{"compound": "Cu transport along the Σ9 (221) symmetric [1-10]-tilt grain boundary in face-centered cubic Au", "method": "RPBE", "remark": "the same calculation in r2SCAN missed its lab check; may depend on the cell's width", "copper interstitial or interstitialcy migration barrier in the [11-4] direction [eV]": 0.77}